{"formula": "NO adsorbed on OH-terminated amorphous SiO2 (4.1 OH nm⁻²)", "case": "coverage 0.69 per nm², intact", "xc": "RPBE-D3//r2SCAN+rVV10", "remark": "the same calculation in r2SCAN+rVV10 missed its lab check; one small patch, and a learned potential made the glass; the surface is metastable, as it has a lower form", "adsorption energy (negative if bound) [eV]": -0.26}
{"formula": "atomic F adsorbed on fluorinated monoclinic HfO2(-111), with 18.3 F per nm²", "case": "coverage 0.76 per nm²", "xc": "HSE06-D3//r2SCAN+rVV10", "remark": "not checked against measurements; the surface is metastable, as it has a lower form; a bond of the surface opens", "adsorption energy (negative if bound) [eV]": -1.74, "adsorption energy (against half a free F2 molecule) [eV]": -0.96}
{"formula": "O2 on amorphous Al2O3 with fluorine at 7.2 per nm²", "case": "coverage 0.90 per nm², intact", "xc": "RPBE-D3//r2SCAN+rVV10", "remark": "not checked against measurements; one small patch, and a learned potential made the glass; the surface is metastable, as it has a lower form", "adsorption energy (negative if bound) [eV]": -0.14}
{"formula": "NEt3 adsorbed on bare Ru(0001)", "case": "coverage 0.99 per nm², intact", "xc": "rev-vdW-DF2", "remark": "the same calculation in r2SCAN+rVV10 missed its lab check", "adsorption energy (negative if bound) [eV]": -1.23}